We ran HSE06 on Zn4Cu3 (space group I4/mmm) (remark: doubtful: it relaxed to a cell whose proportions differ from the given one's by over 8%) and found that its formation energy is -0.08 eV per atom.